DFT results

F5Na2OP (space group Imm2) / DFT (PBEsol) / electron effective mass m*: 0.61 m_e
GeMg2O8Si2 (space group C2) / AM05 / electron effective mass m*: 0.44 m_e
InO7Si2Y (space group C2) / DFT (PBEsol) / electron effective mass m*: 0.46 m_e
Ca3AlGa2Si2NbO14 (space group C2) / MGGAC (remark: doubtful) / electron effective mass m*: 2.06 m_e
ordered MgSi0.5Ge0.5P0.5Sb1.5 (space group P1) / HSEsol / electron effective mass m*: 0.38 m_e
ordered In0.25Ga0.75Te0.5Se0.5 (space group R3m) / r²SCAN+D4 / electron effective mass m*: 0.12 m_e
Br5Cs2ITi (space group I4mm) / DFT (PBEsol) (remark: doubtful) / electron effective mass m*: 1.77 m_e
Cu2MgSSe3Sn (space group Cm) / r2SCAN meta-GGA / electron effective mass m*: 0.08 m_e
MgHg2ZnSe4 (space group P-42m) / HSEsol / electron effective mass m*: 0.09 m_e
CaCu2SSe3Sn (space group Cm) / r2SCAN meta-GGA / electron effective mass m*: 0.17 m_e
anti-Ruddlesden-Popper OSb2Sr4 / DFT (PBEsol) / electron effective mass m*: 0.20 m_e
ordered ZnSiP0.5Sb1.5 (space group C2) / r2SCAN meta-GGA (remark: doubtful) / electron effective mass m*: 0.19 m_e
ScIn2AlN4 (space group Amm2) / DFT-LDA / electron effective mass m*: 0.20 m_e
Ba2MgP2 (space group Cmc21) / DFT-LDA / electron effective mass m*: 0.45 m_e
AlO3Si (space group P-31m) / LAK / electron effective mass m*: 2.35 m_e
AlAsSSi (space group P3m1) / r²SCAN+D3(BJ) / electron effective mass m*: 0.52 m_e